Computed values

When Lu3CuS3Te2 (P-62m) (+3% biaxial strain in the (10-10) plane) is calculated with B3LYP, the computed band gap is 2.75 eV.

In experiments on CuGaTe2 (I-42d), the band gap is 1.24 eV (300 K, p-type). We ran HSEsol on chalcopyrite CuGaTe2 (I-42d) and found that its computed band gap is 1.29 eV.